r2SCAN predicts that an In atom (bonded to 5 O; 3.55 Å from the defect) at an O vacancy (charge +2; the missing O was bonded to 4 In; nearest metals In at 2.1 Å, In at 2.2 Å, In at 2.4 Å, In at 2.6 Å and In at 3.5 Å) in amorphous In-Ga mixed oxide with a molar In-to-Ga ratio of 3:1 (remark: such values missed their lab check, which had only other elements; a learned potential made the glass; the structure isn't a minimum in HSE06) has a ¹¹⁵In quadrupole coupling C_Q (eQV_zz/h) of 286 MHz and a η (EFG) of 0.65.